Simulation summary

TaCo8 (space group I4/mmm)
functional: EAM (force field)
C44: 102.5 GPa
VRH Poisson's ratio: 0.339
polycrystalline longitudinal sound velocity: 5.200 km s⁻¹
transverse elastic wave velocity in the polycrystal: 2.566 km s⁻¹
θD from the mean sound velocity: 377.1 K

L12 YPd3 (space group #221)
functional: DFT (r2SCAN)
C44: 72.61 GPa
VRH Poisson's ratio: 0.314
polycrystalline longitudinal sound velocity: 4.692 km s⁻¹
transverse elastic wave velocity in the polycrystal: 2.446 km s⁻¹
θD from the mean sound velocity: 315.4 K
experiment: Debye temperature 312 K (polycrystal, calorimetric, low-temperature specific heat)

MoTiCSi (space group #160)
functional: PET-MAD-S 1.6 (machine-learned potential)
C44: 115.6 GPa
VRH Poisson's ratio: 0.266
polycrystalline longitudinal sound velocity: 7.255 km s⁻¹
transverse elastic wave velocity in the polycrystal: 4.098 km s⁻¹
θD from the mean sound velocity: 579.3 K

Sr2AuO2I (space group #166)
functional: MACE-MPA-0 (machine-learned potential)
C44: 11.11 GPa
VRH Poisson's ratio: 0.336
polycrystalline longitudinal sound velocity: 3.222 km s⁻¹
transverse elastic wave velocity in the polycrystal: 1.602 km s⁻¹
θD from the mean sound velocity: 181.7 K

Ce2Co2SnGeH2 (space group #99)
functional: SevenNet-l3i5 (machine-learned potential)
C44: 27.23 GPa
VRH Poisson's ratio: 0.349
polycrystalline longitudinal sound velocity: 3.957 km s⁻¹
transverse elastic wave velocity in the polycrystal: 1.906 km s⁻¹
θD from the mean sound velocity: 253.5 K

NiAl2B2 (space group #127)
functional: DFT-PBEsol
C44: 72.07 GPa
VRH Poisson's ratio: 0.261
polycrystalline longitudinal sound velocity: 8.513 km s⁻¹
transverse elastic wave velocity in the polycrystal: 4.843 km s⁻¹
θD from the mean sound velocity: 753.4 K

CsHgTlCl6 (space group P312)
functional: PET-MAD-S 1.6 (machine-learned potential)
C44: 6.29 GPa
VRH Poisson's ratio: 0.370
polycrystalline longitudinal sound velocity: 2.319 km s⁻¹
transverse elastic wave velocity in the polycrystal: 1.052 km s⁻¹
θD from the mean sound velocity: 107.5 K

In2B3AsSb4 (space group R3m)
functional: PET-OMat-S (machine-learned potential)
C44: 26.85 GPa
VRH Poisson's ratio: 0.292
Vickers hardness (empirical model): 4.602 GPa
polycrystalline longitudinal sound velocity: 4.205 km s⁻¹
transverse elastic wave velocity in the polycrystal: 2.280 km s⁻¹
θD from the mean sound velocity: 265.0 K